Calculated properties

Q: What does HSE06 on r²SCAN geometries give for an In atom (neighbours O at 2.05, 2.15, 2.15, 2.17 and 2.18 Å; nearest metal Ga at 3.07 Å; 3.03 Å from the defect) at an O vacancy holding one H (charge 0; as H on metal; the missing O was bonded to 2 In, 1 Ga and 1 Zn; nearest metals Zn at 2.0 Å, Ga at 2.2 Å, In at 2.6 Å, In at 2.9 Å and Ga at 3.2 Å) in a-InGaZnO4 at a low density of 4.75 g/cm³ (remark: a learned potential made the glass; this form is never the stable one in HSE06)?
A: The s contribution to the local spin moment in the PAW sphere is 0.002 electrons, the l = 1 projected spin population in the atom's PAW augmentation sphere is -0.001 electrons and the d contribution to the atomic spin moment inside the PAW sphere is 0.000 electrons.